DFT results

Compound & Symmetry & Case & lab value & Method & Remark & Result \\
\hline
BaLa2TiO6 & R32, #155 & - & - & PBE & - & V/N 18.2 Å³/atom \\
2H-WSe2 & P63/mmc & -1.5% uniaxial strain along [0001] & WSe2 (P63/mmc): band gap 1.2 eV (n-type) & GW (G0W0 from PBE) & - & calculated band gap Eg 1.14 eV \\
Al3As2Sb & P3m1, #156 & - & - & r2SCAN & - & formation energy from the elements -0.47 eV/atom \\
SnGeSb8S14 & P2/m & - & - & rev-vdW-DF2 & - & mass density 4.675 g cm⁻³; average nearest-neighbor distance ⟨dNN⟩ 2.707 Å; lattice parameter a 6.806 Å; lattice parameter b 3.916 Å; c-axis lattice parameter 21.52 Å; β (conventional cell) 90.20 deg \\
rorisite (CaFCl) & P4/nmm, #129 & - & - & HSE06@PBE & - & calculated band gap Eg 7.33 eV \\
tetragonal K2SnCl6 & P4/mnc, #128 & -1.5% [001] uniaxial strain & - & r2SCAN & - & effective mass of electrons 0.61 m₀ \\
K2SeBr6 & Fm-3m, #225 & -0.5% [110] uniaxial strain & - & PBE & doubtful & effective mass of electrons 0.39 m₀ \\
TiMoN2 & P-3m1, #164 & under biaxial strain of +1% in the (0001) plane & - & LDA & - & V/N 9.6 Å³/atom \\
LaPd2Sb2 & P4/nmm, #129 & - & - & r2SCAN & - & DOS near EF (about ±0.2 eV) 0.347 states/eV per atom \\
Hf2Ge & I4/mcm, #140 & under biaxial strain of -1.5% in the (100) plane & - & PET-MAD-S 1.6 (machine-learned potential) & - & E(ε) − E(0) 6.862 meV/atom; average in-plane stress (tensile positive) -3.960 GPa \\
KRuO4 & I41/a & - & - & AM05 & - & calculated band gap Eg 0.00 eV \\
Bi2InSbTe6 & R3m, #160 & under biaxial strain of +1.2% in the (0001) plane & - & PBE+D3(BJ) & - & E(ε) − E(0) 1.674 meV/atom; average in-plane stress (tensile positive) 0.700 GPa; DOS near EF (about ±0.2 eV) 0.046 states/eV per atom \\
Pt2CuAl & I-4m2 & - & - & PBEsol & - & mass density 14.40 g cm⁻³; average nearest-neighbor distance ⟨dNN⟩ 2.647 Å; lattice parameter a 3.743 Å; c-axis lattice parameter 7.912 Å; mean Pt-site bond distance (CN = 12) 2.698 Å \\
33R-SiC & - & -1% [1-100] uniaxial strain & unstrained SiC (33R, R3m): band gap 3.0 eV & GFN1-xTB (tight binding) & - & calculated band gap Eg 2.19 eV \\
VPtS4 & P2/m, #10 & pressure: 1 GPa & - & r2SCAN+D3(BJ) & - & magnetic moment 0.20 Bohr magnetons per atom \\
Pb2CrWTe6 & - & two-dimensional crystal & - & r2SCAN & - & max. atomic spin moment ms 2.768 Bohr magnetons \\
MnNiH4 & P4/mmm, #123 & - & - & vdW-DF2 & - & calculated band gap Eg 0.00 eV \\
Cu & - & - & shear modulus 47 GPa (298 K), Young's modulus 125 GPa (annealed), C11 168.3 GPa (fcc), C12 121 GPa (fcc, single crystal) & PBE & - & DOS near EF (about ±0.2 eV) 0.306 states/eV per atom; average band velocity magnitude at EF 10.87 10⁵ m/s; GH 49.46 GPa; Hill-averaged Young's modulus 132.5 GPa; single-crystal elastic constant C11 171.9 GPa; single-crystal elastic constant C12 120.7 GPa \\
In7P & P-6m2, #187 & - & - & PBE & - & V/N 26.1 Å³/atom \\
AlB2-type TaB2 & P6/mmm, #191 & - & - & r2SCAN & - & DOS near EF (about ±0.2 eV) 0.318 states/eV per atom; average band velocity magnitude at EF 9.110 10⁵ m/s \\
TeMoO6 & P4/mbm, #127 & pressure: 15 GPa & - & r2SCAN & - & calculated smallest valence-to-conduction band gap at the same k-point 0.989 eV \\
In2Ga2As3F3 & R3, #146 & - & - & PBE & doubtful: it includes the strain energy of another functional's geometry & formation energy from the elements -0.88 eV/atom \\
AlB2As3 & P3m1 & - & - & LDA & - & DOS near EF (about ±0.4 eV) 0.234 states/eV per atom \\
Bi2SbAsSe3Te3 & - & two-dimensional crystal & - & PBEsol & doubtful & mh* (harmonic average over directions) 0.487 m₀ \\